BHOH* dissociation into BH* and OH* on Mo(321) by RPBE//rev-vdW-DF2 (remark: not checked against measurements) → energy of reaction with all species adsorbed separately -0.66 eV
loss of one H atom from adsorbed CH$_2$C(C)C(C)CH$_2$O to the Ru(0001) surface, leaving CH$_2$C(C)C(C)CHO* and H* by rev-vdW-DF2 (remark: not checked against measurements) → energy of reaction with all species adsorbed separately -0.28 eV